With r2SCAN shifted to the HSE06 gap, we obtain for monoclinic K2Re3S6 (potassium rhenium sulfide) (C2/c) a refractive index at 589 nm for light polarized at 6° to a of 3.00, a real part of the refractive index for E ∥ b at 589 nm of 3.08 and an index of refraction at 589 nm almost perpendicular to the ab-plane of 3.16.